optB88-vdW run on Ca₃Ti₂SnO₉ (P4/mmm) finished: formation energy per atom = -3.1 eV atom⁻¹